| Compound | Symmetry | System | lab value | Functional | Calculated E$_{gap}$ [eV] |
|---|---|---|---|---|---|
| LiInBr$_2$I$_2$ | P2/m | - | - | HSE06@PBE | 2.2 |
| La$_2$NiSiS$_6$ | P4/mmm | - | - | PBEsol | 0.0 |
| ZrTi2N3 | P-3m1 | +1.5% uniaxial strain along [0001], other dimensions held | - | rev-vdW-DF2 | 0.0 |
| PbMgFeH6 | F-43m | - | - | r2SCAN | 1.2 |
| cubic CaZrO$_3$ | Pm-3m | input structure: Cmmm, No. 65 | - | HSE06@PBE | 5.2 |
| ZrPtGe | F-43m | - | - | GW (G0W0@PBE) | 1.5 |
| alpha-NaAlO$_2$ | - | - | - | HSE06@PBE | 7.1 |
| Ti2S3Se | P3m1 | on the lattice of Mo2S3Se | - | LAK | 0.0 |
| Pb$_2$TiSnO$_6$ | I4/m | - | - | LDA | 2.3 |
| SnPbGe$_2$ | R3m | - | - | RPBE | 0.0 |
| Al$_3$BP$_2$As$_2$ | Pmm2 | - | - | revPBE+D3 | 0.7 |
| NaBiTi$_2$O$_6$ | R3 | - | Na0.5Bi0.5TiO3 (alloy, R3c): optical gap = 3.03 eV (ceramic, UV-visible) | HSE06 | 4.0 |
| LaYAl$_2$O$_6$ | P-3m1 | - | - | HSE06@PBE | 5.0 |
| WO3 | P4/nmm | -2% biaxial strain in the (001) plane | unstrained WO3 (phase not stated): band gap = 2.6 eV (direct) | HSE06@PBE | 2.2 |
| WMoTe$_4$ | - | atomically thin sheet | - | BLYP | 0.0 |
| zinc-blende CdS | F-43m | - | band gap = 2.4 eV (sphalerite) | PBE+D3 | 1.1 |